Calculated properties

r2SCAN+U run on La3AgFe4O12 [Pm] finished: mean Bader charge (Ag) = 0.70 e, mean Bader charge (La) = 2.17 e, mean Bader charge (Fe) = 1.93 e, mean Bader charge (O) = -1.24 e
r²SCAN run on barium aluminum germanide (Ba5Al5Ge) [P-6m2, hexagonal] finished: mean Bader charge (Ba) = 1.07 e, mean Bader charge (Al) = -0.65 e, mean Bader charge (Ge) = -2.10 e